Gd2CoOs3Ge4 [P-4m2] was studied in PBEsol+DMFT at 600 K with a fixed double counting, paramagnetic, where its charge gap of the paramagnetic DMFT solution equals 0.0 eV, its DMFT quasiparticle mass enhancement m*/m_b equals 1.06, its Sommerfeld parameter γ per f.u. in dynamical mean-field theory (DMFT) equals 13.7 mJ/(mol K²), its instantaneous local moment from dynamical mean-field theory equals 1.407 μ_B and its DMFT local moment m_loc on long timescales equals 0.10 μ_B.
Within r²SCAN+DMFT at 600 K with a fixed double counting, paramagnetic, Fe3Ni [Cmmm] is found to have a charge gap of the paramagnetic DMFT solution of 0.0 eV, a max. local √⟨m_z²⟩ (DMFT) of 2.41 μ_B and a DMFT local moment m_loc on long timescales of 1.91 μ_B.
Within r²SCAN+DMFT at 600 K with a fixed double counting, paramagnetic, C14 Laves phase TiFe2 [P63/mmc] is found to have a charge gap of the paramagnetic DMFT solution of 0.0 eV, a max. local √⟨m_z²⟩ (DMFT) of 1.91 μ_B and a DMFT local moment m_loc on long timescales of 0.65 μ_B.
Within r²SCAN+DMFT at 600 K with a fixed double counting, paramagnetic, Fe5Ni3 [Cmmm] is found to have a charge gap of the paramagnetic DMFT solution of 0.0 eV, a max. local √⟨m_z²⟩ (DMFT) of 2.51 μ_B and a largest screened local moment along one axis from paramagnetic DMFT of 2.12 μ_B.